DFT results

Compound, Space group, Case, Method, Remark, Result
monoclinic hafnium oxide, #14, "In-for-Hf substitution complexed with a Nb-for-Hf substitution (In_Hf–Nb_Hf), spin-polarized, total moment 1 μB at charge state -1 and 2 μB at charge state -2, not the lowest-energy structure but a metastable one at charge state -1", HSE06 hybrid DFT, the pair isn't bound at some charges; such values missed their lab check, "relaxation energy (charge -1, from the geometry of charge -2) 0.91 eV; Huang Rhys factor (charge -1, from the geometry of charge -2) 16; effective phonon energy (charge -1, along the -1/-2 configuration coordinate) 51 meV; relaxation energy (charge -2, from the geometry of charge -1) 0.88 eV; Huang Rhys factor (charge -2, from the geometry of charge -1) 16; effective phonon energy (charge -2, along the -1/-2 configuration coordinate) 48 meV"
low-cristobalite SiO2(101) (single-silanol coverage: 4.9 nm⁻²), -, "band of the S-H stretch of SH bonded to Hf (one mode per cell) at the reacting site after the step O-HfI3* + H2S → O-HfI2(SH)* + HI (earlier: HfI4 binds at O-H and loses I as HI), computational cell 1.6 nm² in area", rev-vdW-DF2, not checked against measurements; the product may have lower forms, "infrared intensity (per cell, field normal to the surface) 0.3 km/mol"